First-principles data

Task: estimate the rev-vdW-DF2 result for the reaction Ru(Me-amd)2(CO)2* → Ru(Me-amd)2(CO)* + CO* on Ru(10-15) precovered with 10.6 B per nm² (1.69 nm² cell, Me-amd: N,N'-dimethylacetamidinate) (remark: the barrier may be far too high, as the path may not begin at the reactant's lowest pose; the saddle has no imaginary mode on a rigid slab; the surface itself rearranges; the search may have missed a lower arrangement of the layer).
Answer: Ru-C separation at the saddle point for the dissociating bond 2.62 Å, net QTAIM charge on the adsorbate in the transition state -0.66 e and zero-point energy contribution to the forward activation barrier -0.03 eV